When hexafluorobutadiene adsorbed on W(110), with half a layer of O in threefold hollows (2×1) (coverage 0.88 per nm², intact) is calculated with rev-vdW-DF2 (remark: not checked against measurements), the adsorption energy E_ads (negative = exothermic) is -0.53 eV. When the etch step (*O)3SiF + Cl2(g) → (*O)2SiClF + *OCl (Cl2 breaking the Si-O back bond) on α-cristobalite SiO2(101) with 4.9 single silanols per nm² (1.63 nm² cell) is calculated with r2SCAN+rVV10, the energy of the highest occupied state of the initial slab, referenced to vacuum is -8.21 eV, the energy of the lowest unoccupied state of the initial slab, referenced to vacuum is -1.53 eV and the Δμ_⊥ per cell (initial surface → TS, outward positive) is -0.02 e Å.